Computed values

rhombohedral BaCaPtAl in R3m | SevenNet-l3i5 (machine-learned potential) | atomic volume: 35 Å³ per atom
tetragonal K2CdSnS4 in I-4, at 0.5 GPa | PBEsol | calculated minimum direct band gap: 1.814 eV
monoclinic ordered LiTa1.5Nb1.5O8 in C2 | r2SCAN | density: 6.589 g/cc | nearest-neighbor distance averaged over all atoms: 1.908 Å | cell parameter a: 9.442 Å | lattice parameter b: 11.58 Å | lattice parameter c: 5.031 Å | lattice angle β of the conventional cell: 90.98 degrees
monoclinic Fr3Cs2HBr4 in C2/m | PBEsol | G_Hill: 5.56 GPa | isotropic Young's modulus in the Voigt–Reuss–Hill (VRH) scheme: 14.25 GPa | highest Γ-point phonon frequency of the simulation cell: 434.6 cm-1 | ν (Hill average): 0.281 | longitudinal wave speed cL in a polycrystal: 1.995 km s⁻¹ | polycrystalline shear wave velocity: 1.102 km s⁻¹
rhombohedral Co2NiCu3Sn6 in R-3, at 12 GPa | PBEsol (remark: without LO-TO splitting) | top zone-centre optical mode: 302 cm-1
rhombohedral NaAgPbSnCl6 in R3 | N12-SX | atomic volume: 29 Å³ per atom
cubic MgPd2As in Fm-3m | LDA | density of states N(E) averaged over approximately EF ± 0.2 eV: 0.378 states/eV per atom | average Fermi velocity: 5.851 10⁵ m/s | G_Hill: 30.27 GPa | isotropic Young's modulus in the Voigt–Reuss–Hill (VRH) scheme: 84.71 GPa | C11: 157.9 GPa | C12: 130.8 GPa
Be3CdZn3Te7 in R3m | HSE06 | calculated energy band gap: 2.3 eV
MgHgS2 in P3m1, +2.25% uniaxial strain along [1-100] | TASK | calculated minimum direct band gap: 1.622 eV
rhombohedral LaCuO3, -1% biaxial strain in the (10-10) plane | r2SCAN | lowest zone-centre optic mode frequency (negative when imaginary): 65.86 cm-1
tetragonal MgFePt2 in P4/mmm, -0.5% biaxial strain in the (001) plane | PBEsol+DMFT | maximum long-time d-shell magnetic moment in the paramagnetic phase: 2.783 Bohr magnetons | largest instantaneous d-shell magnetic moment: 2.941 Bohr magnetons
tetragonal Pb7SnSe8 in P4/mmm, on the lattice of Pb7SnS8 | r2SCAN0 (remark: doubtful: the k-mesh, or the interpolation on it, may be too coarse) | calculated minimum direct band gap: 0.702 eV